r2SCAN run on MgNiIr5CdB2 (Cmmm) finished: ferromagnetic stabilization energy relative to the lowest competing magnetic order = -8 meV per magnetic atom
r2SCAN run on Y6Ni16Si7 (Fm-3m) finished: heat of formation = -0.66 eV atom⁻¹
rev-vdW-DF2 run on Ni4AgBi5 (Cmcm) finished: crystal density = 11.08 g/cm3, ΔE vs. competing phases = 35 meV per atom, density of states at the Fermi level = 0.61 per eV per atom
r2SCAN run on Zn3Ga3O8 (R-3m) finished: heat of formation = -1.80 eV atom⁻¹
r2SCAN run on Sr3PtZr2O9 (P21/c) finished: modulus of rigidity = 84 GPa, elastic modulus = 216 GPa
r2SCAN run on GaGeO3 (P-31m) finished: hydrogenic acceptor binding energy = 259.3 meV, acceptor Bohr radius = 3.2 Å, E_b (hydrogenic donor) = 61.6 meV, donor Bohr radius = 12.9 Å, static permittivity ε_s in the screened Coulomb potential of a point charge = 9.0
HSE06+D3 run on BaTiSb2 (I-42d) finished: mean atomic volume = 32.6 Å³ per atom
r2SCAN+rVV10 run on NaGaSe2 (Fdd2) finished: crystal density = 4.17 g/cm3, cohesive energy per atom = 3.39 eV atom⁻¹
r2SCAN run on Ce2Ta2C3 (C2/m), (31-1) surface finished: vacuum work function = 2.78 eV
DD-RSH-CAM, as a correction to r2SCAN run on Rb12SiTe3F10 (Im-3m), (110)-oriented surface finished: ionisation potential of the most stable crystal face calculated with DD-RSH-CAM = 3.44 eV, depth of the DD-RSH-CAM conduction band minimum below the vacuum level = -1.20 eV
PBEsol run on Sn2BiTe (R-3m) finished: crystal density = 7.81 g/cm3, ΔE vs. competing phases = 65 meV per atom, density of states at the Fermi level = 0.65 per eV per atom
r2SCAN run on K3W2O7 (I4/mmm) finished: crystal density = 6.06 g/cm3, ΔE vs. competing phases = 32 meV per atom, cohesive energy per atom = 5.52 eV atom⁻¹, density of states at the Fermi level = 0.30 per eV per atom
r2SCAN run on NiSbO4 (I41md) finished: crystal density = 6.44 g/cm3, ΔE vs. competing phases = 30 meV per atom, cohesive energy per atom = 4.43 eV atom⁻¹, density of states at the Fermi level = 0.07 per eV per atom
r2SCAN run on Ag3SbS3 (P21/c) finished: static permittivity ε_s in the screened Coulomb potential of a point charge = 14.5
r2SCAN run on GaSnSbO6 (Pnc2) finished: crystal density = 6.82 g/cm3, ΔE vs. competing phases = 21 meV per atom, cohesive energy per atom = 4.66 eV atom⁻¹
r2SCAN run on Sr6Mn2Fe2O13 (Cmmm) finished: heat of formation = -2.62 eV atom⁻¹